r2SCAN run on LuGa3 (Pm-3m), neutral Lu-on-Ga antisite, 32-atom cell finished: mean outward NN displacement Δr around the defect = 0.055 Å, largest displacement of a host atom = 0.142 Å
PBE+D3(BJ) run on ordered MoS1.5Se0.5 (P3m1), neutral sulfur monovacancy (V(S)) (site 2 of 3), 24-atom cell finished: mean outward NN displacement Δr around the defect = -0.023 Å, largest displacement of a host atom = 0.038 Å
PBE run on CdS3SeZn3 (Cm), neutral antisite zinc on the cadmium sublattice (Zn(Cd)), under +1.6% of biaxial strain in the (001) plane (on the ordered crystal's own axes), 32-atom cell finished: mean outward NN displacement Δr around the defect = -0.137 Å, largest displacement of a host atom = 0.164 Å
PBEsol run on MgO3Zn2 (Cm), neutral magnesium monovacancy (V(Mg)) (site 1 of 2), 36-atom cell finished: mean outward NN displacement Δr around the defect = 0.224 Å, largest displacement of a host atom = 0.290 Å
PBEsol run on rock salt BrRb (Fm-3m), neutral rubidium monovacancy (V(Rb)), 32-atom cell finished: mean outward NN displacement Δr around the defect = 0.122 Å, largest displacement of a host atom = 0.122 Å
PBE+D3(BJ) run on GaInSSe (R3m), neutral indium monovacancy (V(In)), 28-atom cell finished: mean outward NN displacement Δr around the defect = 0.138 Å, largest displacement of a host atom = 1.418 Å
r2SCAN run on AsGa3In4P6 (Cm), neutral phosphorus monovacancy (V(P)) (site 2 of 6), 28-atom cell finished: mean outward NN displacement Δr around the defect = -0.163 Å, largest displacement of a host atom = 0.457 Å
PBEsol run on Al7AsP6 (Cm), neutral phosphorus monovacancy (V(P)) (site 4 of 6), 42-atom cell finished: mean outward NN displacement Δr around the defect = -0.232 Å, largest displacement of a host atom = 0.401 Å
PBE run on C14 Laves phase Be2Cr, neutral antisite beryllium on the chromium sublattice (Be(Cr)), 36-atom cell (remark: doubtful) finished: mean outward NN displacement Δr around the defect = 0.018 Å, largest displacement of a host atom = 0.070 Å
PBEsol run on ordered Hf0.25Zr0.75O2 (Pmm2), neutral antisite hafnium on the zirconium sublattice (Hf(Zr)) (site 1 of 2), 24-atom cell finished: mean outward NN displacement Δr around the defect = -0.017 Å, largest displacement of a host atom = 0.017 Å
PBEsol run on LiFeP (P4/nmm), neutral Li vacancy, 24-atom cell finished: mean outward NN displacement Δr around the defect = -0.006 Å, largest displacement of a host atom = 0.051 Å
PBE run on CdHgS3Zn (P3m1), neutral sulfur monovacancy (V(S)) (next to 3 Cd and 1 Hg), under +2% of biaxial strain in the (0001) plane (on the ordered crystal's own axes), 24-atom cell finished: mean outward NN displacement Δr around the defect = -0.219 Å, largest displacement of a host atom = 1.530 Å
PBE run on Hf3N4Nb (Pm-3m), neutral antisite hafnium on the niobium sublattice (Hf(Nb)), 32-atom cell finished: mean outward NN displacement Δr around the defect = -0.035 Å, largest displacement of a host atom = 0.035 Å
PBEsol run on ordered W0.25Mo0.75N (P-3m1), neutral tungsten monovacancy (V(W)), 32-atom cell finished: mean outward NN displacement Δr around the defect = 0.001 Å, largest displacement of a host atom = 0.103 Å
PBE+D3(BJ) run on GeSSe (P3m1), neutral sulfur monovacancy (V(S)) (site 2 of 2), 24-atom cell finished: mean outward NN displacement Δr around the defect = 0.063 Å, largest displacement of a host atom = 0.486 Å
PBE run on ReSTe (I-4m2), neutral rhenium monovacancy (V(Re)), 24-atom cell finished: mean outward NN displacement Δr around the defect = -0.105 Å, largest displacement of a host atom = 0.220 Å
PBEsol run on GeN4Si2 (P21/m), neutral nitrogen monovacancy (V(N)) (site 3 of 4), 28-atom cell finished: mean outward NN displacement Δr around the defect = -0.080 Å, largest displacement of a host atom = 0.235 Å
PBEsol run on ordered Ge0.1Si0.9 (I-4m2), neutral silicon monovacancy (V(Si)) (site 3 of 5), 50-atom cell (remark: doubtful: a label or description may not fit the structure that was computed) finished: mean outward NN displacement Δr around the defect = -0.575 Å, largest displacement of a host atom = 2.042 Å
PBE run on GaAl5As6 (P3m1), neutral Ga-on-As antisite (site 1 of 6), 48-atom cell finished: mean outward NN displacement Δr around the defect = 0.064 Å, largest displacement of a host atom = 0.107 Å
PBE+D3(BJ) run on WCrS2Se2 (P3m1), neutral S vacancy (next to 3 W), 24-atom cell finished: mean outward NN displacement Δr around the defect = -0.050 Å, largest displacement of a host atom = 0.061 Å
PBEsol run on ordered In0.5Al0.5Sb (Pmn21), neutral antisite indium on the aluminum sublattice (In(Al)), 32-atom cell finished: mean outward NN displacement Δr around the defect = 0.120 Å, largest displacement of a host atom = 0.121 Å
r2SCAN run on antifluorite Li2S (Fm-3m), neutral lithium monovacancy (V(Li)), 48-atom cell finished: mean outward NN displacement Δr around the defect = 0.120 Å, largest displacement of a host atom = 0.167 Å
PBE run on CuAu-ordered GaP0.5As0.5, neutral antisite phosphorus on the gallium sublattice (P(Ga)), under +1% of biaxial strain in the (001) plane, 32-atom cell finished: mean outward NN displacement Δr around the defect = 0.038 Å, largest displacement of a host atom = 0.137 Å
PBEsol run on CN5Zr6 (P2/m), neutral nitrogen monovacancy (V(N)) (site 3 of 3), 24-atom cell finished: mean outward NN displacement Δr around the defect = 0.056 Å, largest displacement of a host atom = 0.057 Å
PBEsol run on ordered Mg0.5Cd0.5Se (I-42d), neutral magnesium monovacancy (V(Mg)), 32-atom cell finished: mean outward NN displacement Δr around the defect = -0.172 Å, largest displacement of a host atom = 0.177 Å
PBEsol run on ordered InP0.5Sb0.5 (R3m), neutral antimony monovacancy (V(Sb)), 28-atom cell finished: mean outward NN displacement Δr around the defect = -0.324 Å, largest displacement of a host atom = 0.652 Å
PBE run on Mg2AsI (R3m), neutral As vacancy, 28-atom cell finished: mean outward NN displacement Δr around the defect = -0.091 Å, largest displacement of a host atom = 0.968 Å
PBEsol run on Sr3GaP3 (Cmce), neutral Sr vacancy (7-fold site), 28-atom cell finished: mean outward NN displacement Δr around the defect = -0.094 Å, largest displacement of a host atom = 0.967 Å
PBE+D3(BJ) run on ordered MoSe1.5Te0.5 (P3m1), neutral selenium monovacancy (V(Se)) (site 3 of 3), 24-atom cell finished: mean outward NN displacement Δr around the defect = -0.038 Å, largest displacement of a host atom = 0.042 Å
r2SCAN run on Ni2TlS2 (I4/mmm), neutral Tl vacancy, 25-atom cell (remark: doubtful: the result may have an error that comes from the set-up or the analysis) finished: mean outward NN displacement Δr around the defect = -0.034 Å
PBE+D3(BJ) run on S3SeSnTi (P3m1), neutral sulfur monovacancy (V(S)) (site 2 of 3), 24-atom cell finished: mean outward NN displacement Δr around the defect = 0.262 Å, largest displacement of a host atom = 0.263 Å
PBE+D3(BJ) run on BiSb3Te6 (Cm), neutral tellurium monovacancy (V(Te)) (site 4 of 6), 30-atom cell finished: mean outward NN displacement Δr around the defect = -0.147 Å, largest displacement of a host atom = 0.169 Å